Simulation summary

monoclinic Sc4SeTe4(110) (space group C2/m), film thickness 3.8 Å by MACE-MPA-0 (machine-learned potential) -> E_surf 0.51 J/m²
cubic SbU(110) (space group Fm-3m), film thickness 8.6 Å by PBEsol+SOC -> E_surf 1.36 J/m²
tetragonal C5HfNbTi3(110) (space group I4mm), film thickness 4.4 Å by DFT (r2SCAN) -> E_surf 1.85 J/m²
hexagonal C4MoW3(11-20) (space group P-6m2), film thickness 5.8 Å by DFT (PBEsol) -> E_surf 4.06 J/m²
monoclinic C2Ti2V(001) (space group C2/m), film thickness 16.6 Å by PET-OMAD-S (machine-learned potential) -> E_surf 2.41 J/m²
orthorhombic Cu2S3Si(010) (space group Fdd2), film thickness 5.5 Å by SG4 (remark: doubtful: it includes the strain energy of another functional's geometry) -> E_surf 0.39 J/m²
hexagonal Hf2N4NbZr(11-20) (space group P-6m2), film thickness 7.7 Å by DFT (PBEsol) -> E_surf 2.68 J/m²
monoclinic Nb2Te3(110) (space group P21/m), film thickness 9.5 Å by DFT (PBEsol) -> E_surf 1.12 J/m²
tetragonal LaP2Rh2(100) (space group P4/nmm), film thickness 10.4 Å by vdW-DF3-opt2 (remark: doubtful: it includes the strain energy of another functional's geometry) -> E_surf 1.31 J/m²
trigonal IrNaS2(10-10) (space group P-3m1), film thickness 15.7 Å by PET-MAD-S 1.6+D3(BJ) (machine-learned potential) -> E_surf 1.16 J/m²
hexagonal BaKSb(11-20) (space group P63/mmc), film thickness 8.9 Å by PET-OMat-S (machine-learned potential) -> E_surf 0.35 J/m²
tetragonal GeV7(100) (space group I4/mmm), film thickness 4.2 Å by DFT (r2SCAN) -> E_surf 2.40 J/m²
monoclinic Ag4Al3Cu(110) (space group P2/m), film thickness 4.9 Å by N12 (remark: doubtful: it includes the strain energy of another functional's geometry) -> E_surf 0.87 J/m²
Ag3Te (space group P63/mmc), (11-20) surface, 9.2 Å film by AM05 (remark: doubtful: it includes the strain energy of another functional's geometry) -> E_surf 0.51 J/m²
monoclinic Br4K2Sn(100) (space group C2/m), film thickness 12.4 Å by DFT (PBEsol) -> E_surf 0.12 J/m²
Ag4Sn (space group I4/m), (110) surface, 13.8 Å film by MS-PBEl (remark: doubtful: it includes the strain energy of another functional's geometry) -> E_surf 0.89 J/m²